{"formula": "tetragonal AgHf₅", "sg": "P4/mmm", "xc": "MACE-MPA-0 (machine-learned potential)", "energy of formation [eV/atom]": -0.01}
{"formula": "rhombohedral Nb₄Se₇S", "sg": "R3m", "xc": "PET-MAD-S 1.6 (machine-learned potential)", "remark": "doubtful: it includes the strain energy of another functional's geometry", "energy of formation [eV/atom]": -1.02}